Simulation summary

r²SCAN predicts that C2 N2 Nb3 Ti1 (space group P4/mmm) has a lattice constant a of 4.404 Å, a lattice constant c of 4.419 Å, a density of 7.335 g/cm³ and a mean distance to the nearest neighbour of 2.202 Å. PBEsol gives Cd1 Se3 Te1 Zn3 (space group Cm) a hole mass (harmonic mean over directions) of 0.187 m_e, a shear modulus (Hill average) of 21.95 GPa, a Young's modulus (Hill average) of 58.13 GPa, a Poisson's ratio (Hill average) of 0.324 and a longitudinal speed of sound in a polycrystal of 3.893 km/s. r²SCAN predicts that Al2 As1 B2 P3 (space group P3m1) has a static dielectric constant of 10. r²SCAN gives Al3 As2 Bi5 In4 (space group R3m) a density of 6.266 g/cm³, a mean distance to the nearest neighbour of 2.718 Å, a lattice constant a of 4.520 Å, a lattice constant c of 77.96 Å and a mean distance from the Bi site to its 4 nearest neighbours of 2.822 Å. PET-OMAD-S (machine-learned potential) gives As1 Ba1 Hg1 Rb1 (space group F-43m) (remark: without LO-TO splitting) a highest zone-center phonon frequency of 104 cm-1. r²SCAN predicts that Au (gold) (biaxially strained by +3% in the (111) plane, cell otherwise fixed) has a phonon-limited resistivity at 300 K of 5 μΩ cm. Measurements on unstrained Au (fcc, Fm-3m) find a resistivity of 2.3 μΩ cm (293 K). r²SCAN gives Au1 Cu1 Pd2 V6 (space group Amm2) (-3% strain along [001], no Poisson relaxation) a lowest optical phonon at the zone centre (negative if imaginary) of 71.55 cm⁻¹. WC gives In1 Mg1 Ni1 Rh1 (space group F-43m) a volume of 15 Å³/atom.